Calculated properties

Sn2S3Te [Pmc21] by DFT (LDA) => density of states within about 0.4 eV of the Fermi level 0.160 states/eV per atom
SnTi8GeN4O2 [Imm2] by DFT (r2SCAN) => density 5.902 g/cm³, mean distance to the nearest neighbour 2.183 Å, lattice constant a 3.040 Å, lattice constant b 23.31 Å, lattice constant c 5.260 Å, mean distance from Sn to its 12 nearest neighbours 2.944 Å
NaPbIrH6 (sodium lead iridium hydride) [F-43m], Mn-on-Ir substitution (Mn_Ir), 1 in 4 by DFT-PBEsol => substitution energy 2.39 eV
Ru-Ir-Ni-Al compound Ru3Ir2NiAl2 [P4/mmm], (110) surface plane, 5.8 Å film by SevenNet-0 (machine-learned potential) => surface energy 2.20 J/m²
BiTi4N2S [P-6m2], Zr-on-Ti substitution (Zr_Ti) (site 1 of 2), 1 in 16 by PET-OMAD-S (machine-learned potential) => substitution energy 0.12 eV
VMoNi8 [P4/m] by DFT (r2SCAN) => density of states within about 0.4 eV of the Fermi level 1.173 states/eV per atom, shear modulus (Hill average) 95.91 GPa, Young's modulus (Hill average) 254.2 GPa, energy of mixing from MoNi4 and VNi4 in the I4/m structure 0.374 meV/atom, Poisson's ratio (Hill average) 0.325, longitudinal speed of sound in a polycrystal 6.325 km/s
Hf2Ge (hafnium germanide) [I4/mcm], (101) surface plane, 10.2 Å film by DFT (r2SCAN) => density of states within about 0.2 eV of the Fermi level 0.560 states/eV per atom
Zn3Hg2Se3Te2 (11-20) [R3m], 6.3 Å film by MACE-MPA-0 (machine-learned potential) => surface energy 0.15 J/m²
Ta-Mo compound TaMo10 [C2/m], (110) surface plane, 12.4 Å film by rev-vdW-DF2 => density of states within about 0.2 eV of the Fermi level 0.746 states/eV per atom
Ba4TeSeI2 [Cmmm] by DFT (LDA) => density of states within about 0.4 eV of the Fermi level 0.438 states/eV per atom
InBi2S4I [C2/m], Cl-on-S substitution (Cl_S) (next to 1 Bi and 2 In), 1 in 24 by DFT (r2SCAN) => substitution energy 0.14 eV
W2S2SeTe [Cm] by PET-OMat-S+D3(BJ) (machine-learned potential) => shear modulus (Hill average) 37.87 GPa, Young's modulus (Hill average) 93.43 GPa, Poisson's ratio (Hill average) 0.234
Ir-Sn compound Ir5Sn7 [I4mm] by rev-vdW-DF2 => density of states within about 0.4 eV of the Fermi level 0.393 states/eV per atom
MgIn5Se8 (magnesium indium selenide) [I-4m2], neutral vacancy on the Se sublattice (V_Se) (next to 3 In and 1 Mg), 28-atom cell by DFT (r2SCAN) => density of states within about 0.4 eV of the Fermi level 0.194 states/eV per atom
Fe-Co-Pt compound Fe3Co3Pt [I4mm] by EV93 => density of states within about 0.4 eV of the Fermi level 0.744 states/eV per atom, spin polarisation near the Fermi level -59.54 %, largest spin moment on one atom 2.817 μB
WPt2Ge3 (tungsten platinum germanide) [Pmc21], (110) surface plane, 10.1 Å film by HSE12s => density of states within about 0.2 eV of the Fermi level 0.302 states/eV per atom